DFT results

Calculations on Li2MgTiO4 (P2_1/c) with DFT-r2SCAN yield a ρ_calc of 2.72 g/cc and a cohesive energy of 5.45 eV per atom.
Calculations on K3Na2Se4I (P63/mmc) with r2SCAN+rVV10 yield a ρ_calc of 3.11 g/cc, a decomposition energy ΔEd (compound minus competing phases) of 29 meV/atom and a cohesive energy of 2.89 eV per atom.
Calculations on LuNiAl (Pnma) with DFT-r2SCAN yield a V/N of 17.0 Å³/atom.
With DFT-r2SCAN, we obtain for Rb2PO3F (Pnma) a calculated energy band gap of 5.19 eV.
Calculations on Co2SbTe (P-6m2) with DFT-r2SCAN yield a decomposition energy ΔEd (compound minus competing phases) of 114 meV/atom and a N(EF) of 0.52 per eV per atom.
With DFT-r2SCAN, we obtain for LiPrAl2 (Cmcm) a V/N of 21.4 Å³/atom.
With an independent-particle absorption spectrum (r2SCAN+rVV10, shifted to HSE06's gap), we obtain for NaAgHgO2 (Cc) (gap: HSE06, wavelength: 589, thickness: 500) a calculated optical absorption edge minus bandgap of 0.46 eV, a polarization anisotropy of the absorption onset of 0.01 eV, an absorption coefficient at 589 nm of 5.58 per μm and a maximum theoretical power conversion efficiency (PCE) of a solar absorber layer 500 nm thick of 17.9 %.
With DFT-HSE06, we obtain for CaCN2 (R-3m) a ΔHf of -0.90 eV per atom. Measurements on it find a formation enthalpy of -351.4 kJ/mol.